We ran HSE06+D3 on the zirconium titanium fluoride ZrTiF4 in Pm, #6 and found that its volume is 12.8 Å³ per atom.
When intermetallic Ca2YGa3 in P4/mmm, #123 is calculated with HSE06, the density of states within about 0.2 eV of the Fermi level is 0.371 states/eV per atom.
We ran PET-OMat-S (machine-learned potential) on LuRhH6 in R-3m and found that its elastic constant C44 is 19.30 GPa, its Poisson's ratio (Hill average) is 0.274, its longitudinal speed of sound in a polycrystal is 4.151 km/s, its transverse speed of sound in a polycrystal is 2.315 km/s and its elastic Debye temperature is 385.6 K.
When In2GaAs3 in Cmc21 is calculated with PET-MAD-S 1.6 (machine-learned potential), the mean lattice thermal conductivity at 300 K is 14.42 W/(m K) and the mean lattice thermal conductivity at 300 K with a single isotope of each element is 14.47 W/(m K).